Cu4O4Sc2Se3TeY2 (space group I4mm); HSE06; computed bandgap: 1.9 eV